## Sc₄Se₃S (space group P3̄m1)
r²SCAN results
shear modulus: 55 GPa
Young's modulus E: 138 GPa

## Sc9Al3N2 (space group P4/mmm)
r²SCAN results
crystallographic density D_x: 3.30 g cm⁻³
energy above the convex hull of competing phases: 18 meV per atom
energy of cohesion: 4.96 eV per atom
Fermi-level density of states: 0.50 per eV per atom

## K₆CdBr₈ (space group Fm3̄m)
HSE06 results
calculated bandgap energy: 4.66 eV

## TiGe₂O₆ (space group P4₂/mnm)
r2SCAN+rVV10 results
magnetization M: 0.00 μB/atom